Q: What does rev-vdW-DF2//r2SCAN+rVV10 give for the ligand transfer F* + Al(CH3)3 → CH3* + AlF(CH3)2, which hands CH3 to a top Al atom (originally bonded to 3 O and 3 F; already with 2 CH3 in place of as many F) on fluorinated α-Al2O3(0001), with 15.3 F per nm² (1.37 nm² cell) (remark: r2SCAN+rVV10 missed its lab check on barriers; a lower path may exist; a surface atom is also pulled from its site; other bonds change too; the saddle may be that of another motion)?
A: The activation energy from the adsorbed state is 1.04 eV, the TS energy relative to separated reactants is 0.63 eV, the Ea,rev (from an intermediate) is 0.73 eV and the overall barrier height with desorption, max(Ej − Ei) for state j after state i is 1.56 eV.